Q: What does r²SCAN+rVV10 give for the (100) AlInMnTe4 surface (I-4, #82) (terminated by a half layer of Te over MnInAl)?
A: The outer atoms move out from slab middle (Te) is 0.15 Å.

Task: estimate the r2SCAN meta-GGA result for the (101) AlPrPt surface (Pnma, #62) (terminated by Pr over Pt).
Answer: outer atoms move out from slab middle (Pr) -0.06 Å